Compound, Symmetry, Theory, Remark, E_form [eV per atom], measured
BaIn2, P6/mmm, HSE, -, -0.51, -
KFeF6, R-3m, HSE, -, -2.17, -
HfZr3Ni2, P4mm, HSE, -, -0.24, -
SrHfPdAs2, I-4m2, vdW-DF2, -, -0.90, -
Hf4ZnGa, I422, GGA-PBEsol, -, -0.28, -
Be2Mg3Se5, R3m, LAK, doubtful: it includes the strain energy of another functional's geometry, -1.11, -
W2TiSiC4, P3m1, HSE, -, 0.23, -
HgZnTe2, P-4m2, GGA-PBEsol, -, -0.26, -
KAu, Cmcm, GGA-PBEsol, -, -0.17, -
Bi2STeCl2, P3m1, r2SCAN+D3(BJ), -, -0.75, -
SrCu2SiS4, I-42m, PBEsol+D3(BJ), -, -1.10, -
SrCaS4, P2/c, SevenNet-0 (machine-learned potential), -, -1.32, -
Sc3Si5, P-62m, HSE, -, -0.64, "Sc3Si5 (AlB2 type, P6/mmm): formation enthalpy -569 kJ/mol, or -0.737 eV/atom (298 K)"
RbSbO2, C2/c, r²SCAN, -, -1.63, -
Ge3Si3C2, R3m, HSE, -, 0.48, -
Ti2Fe3P2, R3m, r²SCAN, -, -0.59, -